Sc6IrRuPt4 (C2/m) by BEEF-vdW (remark: doubtful: it includes the strain energy of another functional's geometry) => energy of mixing ΔE_mix (reference states: Sc3RuPt2 and Sc3IrPt2, both in space group P-3m1) -0.386 meV/atom